{"formula": "tetragonal Cu1 Ni2 Pt5 Y2", "sg": "P4/mbm", "xc": "DFT (r2SCAN)", "states at Fermi level with spin-orbit coupling [per eV per atom]": 0.52, "cohesive energy with spin-orbit coupling [eV/atom]": 5.42}
{"formula": "orthorhombic Pt3 Ru2 V3", "sg": "Immm", "xc": "DFT (r2SCAN)", "states at Fermi level with spin-orbit coupling [per eV per atom]": 0.81, "cohesive energy with spin-orbit coupling [eV/atom]": 5.63}
{"formula": "cubic In1 Pt4 Sm1", "sg": "F4̄3m", "xc": "DFT (r2SCAN)", "states at Fermi level with spin-orbit coupling [per eV per atom]": 0.51}
{"formula": "monoclinic S8 Tl2 U3", "sg": "C2/m", "xc": "r²SCAN+rVV10", "states at Fermi level with spin-orbit coupling [per eV per atom]": 0.14}
{"formula": "orthorhombic Ba4 P5 Pt5", "sg": "Cmcm", "xc": "DFT (r2SCAN)", "states at Fermi level with spin-orbit coupling [per eV per atom]": 0.36}
{"formula": "tetragonal Ga2 Sn1 Sr5", "sg": "I4/mcm", "xc": "DFT (r2SCAN)", "states at Fermi level with spin-orbit coupling [per eV per atom]": 0.53}
{"formula": "tetragonal Cu1 P2 Sn1", "sg": "I4̄2d", "xc": "DFT (r2SCAN)", "states at Fermi level with spin-orbit coupling [per eV per atom]": 0.54}
{"formula": "monoclinic Fe1 Li4 O6 Pt1", "sg": "C2", "xc": "r²SCAN+U", "states at Fermi level with spin-orbit coupling [per eV per atom]": 0.42}
{"formula": "orthorhombic Ni1 Pt1 Ru1 Ti1", "sg": "Pmmm", "xc": "DFT (r2SCAN)", "states at Fermi level with spin-orbit coupling [per eV per atom]": 0.84, "cohesive energy with spin-orbit coupling [eV/atom]": 5.70}
{"formula": "hexagonal C2 Sn1 Zr3", "sg": "P6₃/mmc", "xc": "DFT (r2SCAN)", "states at Fermi level with spin-orbit coupling [per eV per atom]": 0.28}
{"formula": "orthorhombic B1 Pd4 Pt2", "sg": "Fddd", "xc": "DFT (r2SCAN)", "states at Fermi level with spin-orbit coupling [per eV per atom]": 0.75}
{"formula": "tetragonal Au1 La1 Se1", "sg": "P4/nmm", "xc": "r²SCAN+rVV10", "states at Fermi level with spin-orbit coupling [per eV per atom]": 0.16}
{"formula": "tetragonal Al2 Au1 Ba1 Si1", "sg": "I4mm", "xc": "DFT (r2SCAN)", "states at Fermi level with spin-orbit coupling [per eV per atom]": 0.30}
{"formula": "orthorhombic Sc3 Sn2 Zr1", "sg": "Cmmm", "xc": "DFT (r2SCAN)", "states at Fermi level with spin-orbit coupling [per eV per atom]": 0.57}
{"formula": "tetragonal As1 Cu1 Pd1 Sb1 Sr1", "sg": "P4/nmm", "xc": "DFT (r2SCAN)", "states at Fermi level with spin-orbit coupling [per eV per atom]": 0.28}
{"formula": "Hf2PdGa", "sg": "P4/mmm", "xc": "DFT (r2SCAN)", "states at Fermi level with spin-orbit coupling [per eV per atom]": 0.61}
{"formula": "HfTa2Ru3", "sg": "Cmmm", "xc": "DFT (r2SCAN)", "states at Fermi level with spin-orbit coupling [per eV per atom]": 0.81, "cohesive energy with spin-orbit coupling [eV/atom]": 7.07}
{"formula": "tetragonal Al3 Au4 La2 Mg1", "sg": "P4̄m2", "xc": "DFT (r2SCAN)", "states at Fermi level with spin-orbit coupling [per eV per atom]": 0.65}
{"formula": "tetragonal Ca2 Ga7 Pt1", "sg": "P4̄m2", "xc": "DFT (r2SCAN)", "states at Fermi level with spin-orbit coupling [per eV per atom]": 0.29}
{"formula": "Sr2MgPt7P3", "sg": "I-4m2", "xc": "DFT (r2SCAN)", "states at Fermi level with spin-orbit coupling [per eV per atom]": 0.36}
{"formula": "orthorhombic Ca1 Hf2 N4 Zr1", "sg": "Imma", "xc": "DFT (r2SCAN)", "states at Fermi level with spin-orbit coupling [per eV per atom]": 0.20, "cohesive energy with spin-orbit coupling [eV/atom]": 6.72}
{"formula": "Ca3Sn", "sg": "P63/mmc", "xc": "DFT (r2SCAN)", "states at Fermi level with spin-orbit coupling [per eV per atom]": 0.28}
{"formula": "orthorhombic Au1 Pt1 Zn1", "sg": "Amm2", "xc": "DFT (r2SCAN)", "states at Fermi level with spin-orbit coupling [per eV per atom]": 0.19}
{"formula": "Ba2Ge2Bi", "sg": "P4/mbm", "xc": "r²SCAN+rVV10", "states at Fermi level with spin-orbit coupling [per eV per atom]": 0.34}